Compound; Case; Functional; Remark; Energy of the uncleaved crystal above the bulk monoclinic phase (space group P21/c) [meV per cation]
t-HfO2 (001) slab in vacuum (P42/nmc, 5 cation layers); indexed with a = 3.6 Å, b = 3.6 Å, c = 5.2 Å, no adsorbates; LDA on r2SCAN+rVV10 geometries; not checked against measurements; 114.6
a free-standing (110) film of 5 cation layers cut from tetragonal (P42/nmc) ZrO2; indexed on a 3.6 × 3.6 × 5.2 Å cell, bare, held to its symmetry; r2SCAN on r2SCAN+rVV10 geometries; not checked against measurements; 79.8
a free-standing (101) film of 8 cation layers cut from polar orthorhombic (Pca21) Hf0.5Zr0.5O2; polar axis c, Hf and Zr in alternate planes, with 2 × (F⁻ added on the positive face and O replaced by F on the negative face) per 37 Å² cell; HSE06 on r2SCAN+rVV10 geometries; not checked against measurements; 66.5